Simulation summary

Crystal  Symmetry  Functional  Result  experimental value
GaBe2CuSe4  #121  DFT (r2SCAN)  mean linear thermal expansion at 300 K 8.7 ppm/K; mean linear thermal expansion from 300 to 1000 K 9.9 ppm/K; fully quasi harmonic thermal expansion at 300 K 9.0 ppm/K; mean Gruneisen parameter at 300 K 1.03; thermal pressure at 300 K 1.9 MPa/K; zero point swelling 0.67 % of volume  -
rock-salt BaO  Fm-3m  DFT (r2SCAN)  mean linear thermal expansion at 300 K 15.2 ppm/K; mean linear thermal expansion from 300 to 1000 K 15.7 ppm/K; fully quasi harmonic thermal expansion at 300 K 16.7 ppm/K; mean Gruneisen parameter at 300 K 1.86; thermal pressure at 300 K 3.4 MPa/K; zero point swelling 0.50 % of volume  linear thermal expansion coefficient = 17.8 10⁻⁶/K (mean), Grüneisen parameter = 1.56
ScTe  P63/mmc  DFT (r2SCAN)  mean linear thermal expansion at 300 K 14.1 ppm/K; mean linear thermal expansion from 300 to 1000 K 14.8 ppm/K; fully quasi harmonic thermal expansion at 300 K 15.2 ppm/K; electrons part of thermal expansion 0.2 ppm/K; mean Gruneisen parameter at 300 K 1.76; thermal pressure at 300 K 2.8 MPa/K  -
gray antimony (Sb)  -  r2SCAN+rVV10  mean linear thermal expansion at 300 K 12.0 ppm/K; fully quasi harmonic thermal expansion at 300 K 13.3 ppm/K; electrons part of thermal expansion -0.2 ppm/K; mean Gruneisen parameter at 300 K 0.94; thermal pressure at 300 K 1.2 MPa/K; zero point swelling 0.20 % of volume  linear thermal expansion coefficient = 11 10⁻⁶/K (rhombohedral, 298 K), Grüneisen parameter = 0.86 (at normal volume (V/V0 = 1))
Nb3TaLi4O12  #146  DFT (r2SCAN)  mean linear thermal expansion at 300 K 12.2 ppm/K; mean linear thermal expansion from 300 to 1000 K 14.2 ppm/K; fully quasi harmonic thermal expansion at 300 K 13.0 ppm/K; mean Gruneisen parameter at 300 K 1.41; thermal pressure at 300 K 4.2 MPa/K; zero point swelling 1.07 % of volume  -
luzonite-type GaIn3As4  #215  r2SCAN+rVV10  mean linear thermal expansion at 300 K 5.6 ppm/K; mean linear thermal expansion from 300 to 1000 K 6.0 ppm/K; fully quasi harmonic thermal expansion at 300 K 5.8 ppm/K; mean Gruneisen parameter at 300 K 0.71; thermal pressure at 300 K 1.0 MPa/K; zero point swelling 0.32 % of volume  -
AlGaN2  #156  DFT (r2SCAN)  mean linear thermal expansion at 300 K 3.4 ppm/K; mean linear thermal expansion from 300 to 1000 K 5.0 ppm/K; fully quasi harmonic thermal expansion at 300 K 3.4 ppm/K; mean Gruneisen parameter at 300 K 0.81; thermal pressure at 300 K 2.0 MPa/K; zero point swelling 0.74 % of volume  -
hexagonal La2O3  P-3m1  DFT (r2SCAN)  mean linear thermal expansion at 300 K 13.2 ppm/K; mean linear thermal expansion from 300 to 1000 K 14.1 ppm/K; fully quasi harmonic thermal expansion at 300 K 14.4 ppm/K; mean Gruneisen parameter at 300 K 2.07; thermal pressure at 300 K 4.5 MPa/K; zero point swelling 0.62 % of volume  linear thermal expansion coefficient = 12 10⁻⁶/K (298 to 1273 K)
Ca2SnO4 (calcium orthostannate)  #55  DFT (r2SCAN)  mean linear thermal expansion at 300 K 9.7 ppm/K; mean linear thermal expansion from 300 to 1000 K 11.1 ppm/K; fully quasi harmonic thermal expansion at 300 K 10.1 ppm/K; mean Gruneisen parameter at 300 K 1.47; thermal pressure at 300 K 3.7 MPa/K; zero point swelling 0.80 % of volume  -
KZn2BO3Cl2  #155  DFT (r2SCAN)  mean linear thermal expansion at 300 K 10.3 ppm/K; fully quasi harmonic thermal expansion at 300 K 11.1 ppm/K; mean Gruneisen parameter at 300 K 0.53; thermal pressure at 300 K 0.82 MPa/K; zero point swelling 0.70 % of volume; volume at 300 K 20.99 Å³/atom  -
Sc8Te  P-62m  DFT (r2SCAN)  mean linear thermal expansion at 300 K 11.4 ppm/K; mean linear thermal expansion from 300 to 1000 K 12.1 ppm/K; fully quasi harmonic thermal expansion at 300 K 12.0 ppm/K; electrons part of thermal expansion 0.2 ppm/K; mean Gruneisen parameter at 300 K 1.24; thermal pressure at 300 K 2.0 MPa/K  -
3R-calcium disilicide  #166  DFT (r2SCAN)  mean linear thermal expansion at 300 K 9.1 ppm/K; mean linear thermal expansion from 300 to 1000 K 10.0 ppm/K; fully quasi harmonic thermal expansion at 300 K 9.4 ppm/K; mean Gruneisen parameter at 300 K 1.10; thermal pressure at 300 K 1.8 MPa/K; zero point swelling 0.58 % of volume  -